Within DFT-r2SCAN, the complex formed by Si-site P and Si-site vanadium in 4H-SiC (most stable configuration of each charge state) (remark: not checked against measurements) is found to have a transition level ε(1+/0) measured from the VBM of 1.30 eV, a linear pressure coefficient of ε(+1/0) − E_VBM of 12 meV/GPa and a pressure coefficient of E_C − ε(+1/0) of -10 meV/GPa.